Calculations on the Ca2HfO4 member of the Ruddlesden-Popper homologous series ((001) film, in-plane strain ε_xx = ε_yy = +2%, space group Pbca, ideal RP cell frame with a ≤ b) with r2SCAN+rVV10 (remark: this method missed its lab check; r2SCAN+rVV10 missed a lab check of how strain shifts anatase's soft mode) yield a frequency of the a-polarised soft phonon of 207 cm^-1, a soft-mode frequency (E ∥ b) of 207 cm^-1, a soft-mode frequency along the c axis of 182 cm^-1, a ratio of the soft-mode dielectric strength to the ionic permittivity along a of 0.12, a soft-mode fraction of the ionic dielectric constant along b of 0.12 and a c-axis soft-mode contribution normalized to the c-axis ionic dielectric constant of 0.19.
Calculations on a perovskite cell of 8 BaTiO3 units with 1 of its titanium atoms replaced by zirconium (fully relaxed, R3m, pseudocubic setting, a ≤ b ≤ c) with DFT-LDA (remark: the same calculation in r2SCAN+rVV10 missed its lab check; the cell is polar, so this may be a frozen ferroelectric's response) yield a frequency of the a-polarised soft phonon of 154 cm^-1, a soft-mode frequency (E ∥ b) of 154 cm^-1, a soft-mode frequency along the c axis of 154 cm^-1, a ratio of the soft-mode dielectric strength to the ionic permittivity along a of 0.14, a soft-mode fraction of the ionic dielectric constant along b of 0.14 and a c-axis soft-mode contribution normalized to the c-axis ionic dielectric constant of 0.14.